formula, case, method, "closest vanadium–oxygen distance, charge state +1 [Å]", "Δr(V) from the lattice site, q = +1 [Å]", "closest vanadium–oxygen distance, charge state 0 [Å]", "Δr(V) from the lattice site, q = 0 [Å]", "closest vanadium–oxygen distance, charge state -1 [Å]", "Δr(V) from the lattice site, q = -1 [Å]"
zircon-type HfSiO₄, vanadium incorporated on the silicon sublattice, DD-RSH-CAM, 1.66, 0.00, 1.74, 0.00, 1.82, 0.00